Computed values

With r2SCAN meta-GGA, we obtain for SrAl2SiO6 in Cmcm an atomic volume of 11.7 A^3/atom.